Calculated properties

Within r²SCAN, ThCu<sub>4</sub>Al<sub>8</sub> (I4/mmm) is found to have an elastic constant C<sub>33</sub> of 182.1 GPa, an elastic constant C<sub>44</sub> of 59.32 GPa, a ν<sub>VRH</sub> of 0.278, a polycrystalline longitudinal sound velocity of 5.778 km s⁻¹, a polycrystalline transverse sound velocity of 3.205 km s⁻¹ and a Debye temperature (elastic) of 427.0 K.
ScTiCu<sub>2</sub> (Pmm2) was studied in GGA-PBEsol, where its density of states within about 0.2 eV of the Fermi energy equals 0.863 states/eV per atom, its mean Fermi speed equals 2.032 10⁵ m/s, its DOS spin polarization near E<sub>F</sub> equals 24.66 % and its maximum local spin moment equals 0.245 μB.
Within GGA-PBE, Li7Au2N3 (R-3m) is found to have an elastic constant C<sub>33</sub> of 269.4 GPa and an elastic constant C<sub>44</sub> of 23.25 GPa.
A sheet of CdH2O2 was studied in r²SCAN, where its valence band maximum below the vacuum level equals 4.67 eV.
PtFe<sub>5</sub> (C2/m) (in the PtNi<sub>5</sub> lattice) was studied in GGA-PBE, where its calculated E<sub>gap</sub> equals 0.00 eV.
In<sub>3</sub>GaSe<sub>3</sub>S (P3m1) (shear strain of +4.5% between the [1-100] and [0001] directions) was studied in optB88-vdW, where its calculated E<sub>gap</sub> equals 0.50 eV.
Within RPBE, a 2D sheet of InSbSe<sub>3</sub> is found to have an E<sub>f</sub> of -0.34 eV/atom.
TaNbC2 (R-3m) (at 6 GPa) was studied in AM05, where its calculated E<sub>gap</sub> equals 0.00 eV.